DFT results

r2SCAN meta-GGA predicts that the (010) surface of La3SbSe2 (Immm, no. 71) has a WF of 2.71 eV.
the study of adsorption in HSE06 (starting from r2SCAN's structures) gives the (100) surface of rock-salt SrO (Fm-3m) (slab: large) (remark: at this coverage) a hydrogen adsorption energy calculated with the HSE06 hybrid functional of 0.655 eV.
r2SCAN meta-GGA predicts that DyS2 (dysprosium sulfide) (P4/nmm, no. 129) has an E_f of -1.93 eV per atom.
r2SCAN meta-GGA gives Fe13Ge2 (iron germanide) (C2/m, no. 12) a D_calc of 8.09 g/cm3, a signed distance to the hull of all other phases (positive above) of -2 meV/atom, an atomization energy per atom of 4.62 eV per atom and a N(EF) of 0.51 per eV per atom.
HSE06 hybrid DFT gives CaSiO3 (P212121) a computed Eg (direct) of 6.81 eV.
r2SCAN meta-GGA predicts that a neutral platinum-site vacancy in intermetallic Li6Pt2Sn (R-3m, no. 166) (Pt-rich) has a formation energy E_f of 2.35 eV.
r2SCAN meta-GGA gives DyCuOSe (P4/nmm, no. 129) an E_f of -2.21 eV per atom.
the study of doping limits (r2SCAN+rVV10, against HSE06's band edges) gives ScSbTe3 (R3m, no. 160) a p-type doping limit above the VBM of -0.57 eV and an n-type doping limit below the conduction band minimum of 0.72 eV.
r2SCANh predicts that Bi15Sc16GaO48 (bismuth scandium gallium oxide) (R3, no. 146) has a computed band-gap energy (incl. SOC) of 3.75 eV, a D_calc of 7.26 g/cm3 and a signed distance to the hull of all other phases (positive above) of 59 meV/atom.
r2SCAN meta-GGA gives KGd2CuS4 (potassium gadolinium copper sulfide) (Cmcm, no. 63) a largest atom-resolved magnetic moment of 6.95 μB, a μ_0M_s of 0.00 T and a magnetic energy difference ΔE = E_other − EFM (lowest-energy other order) of -4 meV per magnetic atom.
r2SCAN meta-GGA predicts that ErGaO3 (P63cm) (remark: no self-trapped carrier was found) has a self-trapping energy of the electron polaron of 0.00 eV.
G0W0 with the Bethe-Salpeter equation (from r2SCAN) predicts that RbHfF5 (rubidium hafnium fluoride) (Cmce, no. 64) has a computed optical energy gap from BSE on top of G0W0 of 8.79 eV, a lowest G₀W₀-BSE excitation energy at Q = 0 of 8.80 eV and a computed electron–hole binding energy counted in the optical gap E_opt of 2.67 eV.